DFT results

unsupported (101) nanosheet comprising 5 cationic layers of t-HfO<sub>2</sub> (P42/nmc), indexed on a 3.6 × 3.6 × 5.2 Å cell, in-plane lattice relaxed, with areas as cut, bare
functional: one-shot HSE06 on r2SCAN+rVV10 orbitals and geometries
remark: not checked against measurements
energy of the crystal that it was cut from relative to the bulk monoclinic (P21/c) phase: 155.5 meV per cation

a free-standing (101) film of 7 cation layers cut from polar orthorhombic (Pca21) ZrO2, polar axis c, bare
functional: r2SCAN on r2SCAN+rVV10 geometries
remark: not checked against measurements
energy of the crystal that it was cut from relative to the bulk monoclinic (P21/c) phase: 50.0 meV per cation